Simulation summary

| crystal | space group | system | theory | atomic volume [Å^3/atom] |
|---|---|---|---|---|
| rhombohedral RuCuO<sub>3</sub> | R-3 | - | GGA-PBEsol | 10.1 |
| tetragonal RbLiHgSe<sub>2</sub> | I-4m2 | - | SevenNet-0 (machine-learned potential) | 28.2 |
| BaMg2P2O8 | P-3 | -1% biaxial strain in the (0001) plane | GGA-PBEsol | 15.1 |
| AmBr2 | P21/c | - | r²SCAN | 33.1 |
| tetragonal MoRh<sub>8</sub> | I4/mmm | under biaxial strain of -1% in the (001) plane | r²SCAN | 13.8 |
| hexagonal PtZn<sub>2</sub>Ge | P6<sub>3</sub>/mmc | under biaxial strain of -1.5% in the (0001) plane | GGA-PBEsol | 15.4 |
| orthorhombic V<sub>3</sub>Mn<sub>3</sub>Ge<sub>2</sub> | Pmm2 | - | MACE-MPA-0 (machine-learned potential) | 12.7 |
| trigonal Ge<sub>5</sub>SnS<sub>5</sub>Se | P3m1 | P = 6 GPa | r²SCAN | 19.4 |
| rhombohedral Zn<sub>2</sub>SSe | R3m | P = 3 GPa | PET-MAD-S 1.6 (machine-learned potential) | 20.3 |
| K5PdAgO2 | P4/mmm | -1% uniaxial strain along [001] | GGA-PBEsol | 28.3 |
| trigonal HfS<sub>2</sub>O<sub>6</sub> | P-3m1 | - | optPBE-vdW | 15.1 |
| rhombohedral MnPtS<sub>2</sub> | R-3m | spin-polarized, FM | GGA-PBEsol | 14.9 |